Calculated properties

formula; symmetry; functional; result
CuMgBO3; P21/m; r2SCAN+rVV10; calculated Kane energy of the transition across the least direct gap 0.00 eV
InSiSe3; R-3, no. 148; r2SCAN+rVV10; "calculated Kane energy of the transition across the least direct gap 0.00 eV; calculated height of the onset of absorption above the band gap 0.70 eV"
CdAs2O6 (cadmium metaarsenate); P-31m, no. 162; r²SCAN; calculated Kane energy of the transition across the least direct gap 0.76 eV
SnCsP; P63mc, no. 186; r²SCAN; calculated Kane energy of the transition across the least direct gap 1.17 eV